DFT results

RPBE ΔSCF on r2SCAN+rVV10 geometries predicts that a surface Ru atom (bonded to 6 Al and 4 Ru, and to C of the adsorbate; 0.1 Å above the adsorbate-free surface's top heavy atom; one of 2 alike) beside intact adsorbed CF on clean (110) surface of RuAl (coverage 1.00 per nm²) (remark: its lab check passed, but had no case like this; at best metastable, as a reacted form is lower) has a Ru 3d5/2 CLS relative to the substrate component of 0.42 eV.

r2SCAN-D4//ωB97X-D3(BJ) gives the reactant complex (RC) for the insertion reaction MoF₅ + SiCl₂ → Mo(SiCl₂F)F₄ in the gas phase (doublet) (remark: not checked against measurements) an enthalpy minus the summed enthalpies of the isolated reactants, all at 298 K of -96.4 kJ mol⁻¹.

r2SCAN+rVV10 predicts that a free-standing (110) film of 11 cation layers cut from zinc blende (F-43m) GaN (indexed on a 4.5 × 4.5 × 4.5 Å cell, bare) (remark: not checked against measurements) has an in-plane surface stress τ in the direction of the 3.18 Å cell vector (positive in tension) of -1.04 N/m, a tension-positive surface stress at right angles to the cell's 3.18 Å side of -0.15 N/m and a surface shear stress magnitude along the 3.18 Å cell vector of 0.01 N/m.

r²SCAN gives vacancy-compensated La-doped HfO₂ in the antipolar Pbca structure, 6.25% La on cation sites, 1.56% V_O on O sites (stress-free, one quasi-random Hf30La2O63 cell) (remark: not checked against measurements) a relative energy (polar Pca2_1 phase = 0) of -7.4 meV per formula unit.

HSE predicts that an O vacancy near the interface in HfO₂/SiO₂/Si(001) (1.6 Å into the amorphous HfO2 from interface 2, the first interface of SiO2 with HfO2, at a site bonded to 3 Hf) (remark: one site in one model; one charge is only metastable; the glass itself may hold the carrier; the defect moves or rebonds away from this site; this method missed its lab check; includes rebonding) has a mass-weighted distortion ΔQ (+1/0) of 19.8 amu^½ Å.

optB88-vdW//r2SCAN+rVV10 predicts that the reaction AlMe2(OiPr) → C5H12AlO* + H* (by C-H scission; AlMe2(OiPr) = isopropoxodimethylaluminium) on clean Cu(111) surface (0.88 nm² cell) (remark: r2SCAN+rVV10 missed its lab check on barriers) has an activation energy from the adsorbed state of 0.85 eV and an apparent activation energy relative to the separated reactants of -0.43 eV.

CCSD(T)//ωB97X-D3(BJ) gives the gas-phase electron-impact dissociative ionization GaHFCl + e⁻ → H⁺ + GaFCl + 2e⁻ (remark: not checked against measurements) a thermodynamic threshold (T = 0 K) of 16.99 eV.

ωB97M-V//ωB97X-D3(BJ) gives gaseous AlFI⁺ (cation of: fluoroiodoaluminium) a spin degeneracy of the electronic ground state of 1.

ωB97X-D3(BJ) gives gaseous SiPh(OMe)2⁻ (singlet, anion of: dimethoxo(phenyl)silicon) a q_Hirshfeld(Si) of 0.00 e, a Hirshfeld charge on the phenyl ligand of -0.39 e and a Hirshfeld partial charge of each methoxide ligand of -0.31 e.

CCSD(T)//PBE0-D3(BJ) gives the gas-phase reaction SiCl2(CH3)2 → SiCl(CH2)(CH3) + HCl (remark: the same calculation in ωB97M-V missed its lab check on main-group barriers) an activation enthalpy ΔH‡ at 298 K, one step of 328.0 kJ mol⁻¹.

HSE gives the O-O pair (Oᵢ–Oᵢ) in alpha-quartz O₂Si (P3₂21, trigonal) (in its lowest form at each charge) (remark: not checked against measurements) a minimum eigenvalue of the elastic dipole tensor P(q = -2), electron chemical potential at the VBM (positive for a defect that expands the host) of 0.6 eV, an elastic dipole P_mid (intermediate eigenvalue, positive for outward expansion of the crystal), charge -2, EF = VBM of 7.7 eV and an elastic dipole tensor, max. principal value (q = -2, EF at VBM, > 0 for expansion) of 12.7 eV.

harmonic transition-state theory on optB88-vdW//rev-vdW-DF2 predicts that the reaction Al(N(CH3)2)(Cp)* → Al(Cp)* + N(CH3)2* on Al-terminated θ-CuAl2(001) (remark: the same calculation in rev-vdW-DF2 missed its lab check on barriers) has a lg(k_fwd/s⁻¹) at 200 °C of 3.5, a lg(k_fwd/s⁻¹) at 300 °C of 5.3, a lg(k_fwd/s⁻¹) at 400 °C of 6.5 and a log10 of the site-normalized backward rate constant in s⁻¹ at unit coverages, 300 °C of 10.1.

rev-vdW-DF2 gives the band of the antisymmetric C-H stretch of CH3 bonded to Si (2 modes per cell) at the reacting site after the step SiH3CH3(g) → SiH2CH3* + H* (at the two atoms of one dimer (bare Ge and bare Ge)) on H/Si(001)-(2×1) (fully covered apart from the reacting sites) (2.4 nm² cell) (remark: not checked against measurements; the product may have lower forms) an absolute IR intensity A per cell (E-field perpendicular to the surface) of 3.0 km/mol.

harmonic transition-state theory on r2SCAN+rVV10//rev-vdW-DF2 gives *Mo(NH₃)(CO)₃ → *Mo(CO)₃ + *NH₃ on β-Mo₂N(001) (Mo/N-terminated) (remark: the same calculation in rev-vdW-DF2 missed its lab check on barriers; the program warned about an electronic state) a log10 of the site-normalized backward rate constant in s⁻¹ at unit coverages, 300 °C of 7.7.

CCSD(T)//ωB97X-D3(BJ) predicts that gaseous Fe(CO) (name: carbonyliron) (remark: not checked against measurements; a ground state's spin is unsure; the neutral has a lower form) has a vertical ionization energy of 6.65 eV, an electron affinity at the fixed neutral geometry of 1.05 eV and an electron affinity E(optimized neutral) − E(optimized anion) of 1.20 eV.

r2SCAN+rVV10 gives single K atom on freestanding monolayer 1H-WS₂ with an O_S substitutional defect in the upper face (remark: not checked against measurements) a penetration barrier from above, relative to the landing site of 11.08 eV and an activation energy for passing through the sheet from below, starting from the landing site of 10.62 eV.

GGA-PBEsol predicts that WRh3 (P63/mmc) (r2SCAN structure) has a ρ₀λ product along a (constant mean free path approximation) of 11.4 ×10⁻¹⁶ Ω m², a resistivity–mean free path product for transport along c, constant-λ approximation of 8.27 ×10⁻¹⁶ Ω m² and a ratio λ/⟨σ⟩ of mean free path to direction-averaged conductivity (constant λ) of 10.1 ×10⁻¹⁶ Ω m².

ωB97X-D3(BJ) predicts that gaseous IrClBr2⁻ (doublet, anion of: dibromochloroiridium) (remark: a ground state's spin is unsure) has an Ir–Cl distance of 2.271 angstrom, a length of the shortest bond between central Ir and ligand Br of 2.372 angstrom, a longest Ir–Br distance from the central atom to a ligand of 2.401 angstrom, a Br–Ir–Br angle of 96 °, a smallest Br–Ir–Cl bond angle of 96 ° and a maximum Br–Ir–Cl valence angle of 169 °.

HSE06 (relaxed in HSE06) + transition-state theory with r2SCAN prefactors gives an O vacancy holding two H in amorphous In-Ga-Zn oxide (In:Ga:Zn = 1:2:1) (mean over sites) (remark: a learned potential made the glass; not checked against measurements) a log10 of the hop rate (s⁻¹) for the lowest-barrier H jump between metal atoms, charge state 0, 100 °C of 3.9, a log10 of the hop rate (s⁻¹) for the lowest-barrier H jump between metal atoms, charge state 0, 250 °C of 6.4 and a log10 of the hop rate (s⁻¹) for the lowest-barrier H jump between metal atoms, charge state 0, 400 °C of 7.8.

optB88-vdW//rev-vdW-DF2 predicts that the reaction Al(CH3)2* → Al(CH3)* + CH3* on Al/Ir-terminated IrAl(110) (remark: the same calculation in rev-vdW-DF2 missed its lab check) has an energy barrier for the surface reaction from the adsorbed initial state of 0.28 eV.

HSE predicts that an N dangling bond (backed by two Si and one Ga) near the interface of Si3N4 on the polar faces of Al0.25Ga0.75N (1.1 Å into the amorphous Si3N4 from interface 1, the metal face, (0001), of Al0.25Ga0.75N against Si3N4) (remark: one site in one model) has a total spin moment in charge state -1 of 0.00 μB, a N–Si bond length, the shortest bond of the N atom, in charge state -1 of 1.729 angstrom and a net atomic charge on the N atom from IAO population analysis, charge state -1 of -1.08 e.

r²SCAN predicts that Mg on Ga's site with added H near the interface of amorphous Al2O3 on amorphous InGa3Zn2O8 (2.3 Å into the amorphous InGa3Zn2O8 from interface 1) (remark: one site in one model; not checked against measurements) has an energy gain on capture of a free H atom (positive if bound), Fermi level at the a-InGa₃Zn₂O₈ valence band maximum of 5.14 eV, a binding energy with respect to atomic H (positive = exothermic binding) at EF = EV + Eg/2 of amorphous InGa₃Zn₂O₈ of 4.28 eV and a detachment energy of hydrogen as a free atom when the Fermi level lies at the conduction band edge of amorphous InGa₃Zn₂O₈ of 3.43 eV.

rev-vdW-DF2//r2SCAN+rVV10 predicts that the removal of one surface atom as H2O(g) on hydroxylated α-Al2O3(0001), with 15.3 bridging OH per nm², after adsorbing 1.5 HCl per nm² (1.37 nm² cell) (remark: not checked against measurements; an upper bound) has a minimum removal energy over the sites sampled, any ligands coming from the surface of 1.25 eV.

HSE gives interstitial Ag in ZnInGaO4 (R3m) (remark: a lower state may be missing; this method missed its lab check on levels) a luminescence band width at 300 K for capture of an electron by the defect with charge +2 of 0.63 eV.